Calculated properties

Q: What does r2SCAN give for Ca2Nb3W3O18 [P-3m1] (remark: the magnetic order is undecided)?
A: The magnetization M is 0.03 μ_B/atom.

Task: estimate the r²SCAN+U result for Ru2VO5 [P2/c].
Answer: magnetization M 0.00 μ_B/atom

Q: What does r²SCAN+U give for NiCoO3 [R3]?
A: The magnetization M is 0.20 μ_B/atom.

Q: What does r²SCAN+rVV10 give for B34O9S28 [R3]?
A: The magnetization M is 0.00 μ_B/atom.

Q: What does r²SCAN+U give for Na3MnO4 [Pmn2_1] (remark: the magnetic order is undecided)?
A: The magnetization M is 0.25 μ_B/atom.

Task: estimate the r2SCAN result for Nb3MnC [P4/nmm].
Answer: magnetization M 0.00 μ_B/atom

Task: estimate the r²SCAN+rVV10 result for RuS2 [Pnnm].
Answer: magnetization M 0.00 μ_B/atom

Q: What does SCAN give for SrZr2As3 [P-3m1]?
A: The magnetization M is 0.00 μ_B/atom.

Task: estimate the r2SCAN result for Fe2Se3 [R-3c] (remark: the magnetic order is undecided).
Answer: magnetization M 0.00 μ_B/atom

Task: estimate the r2SCAN result for Co4Si3 [Cmcm].
Answer: magnetization M 0.09 μ_B/atom

Task: estimate the r²SCANh result for CaSm2O4 [Pbam] (remark: 4f moments left out).
Answer: magnetization M 0.00 μ_B/atom

Q: What does r2SCAN give for SiBr [P-3m1]?
A: The magnetization M is 0.00 μ_B/atom.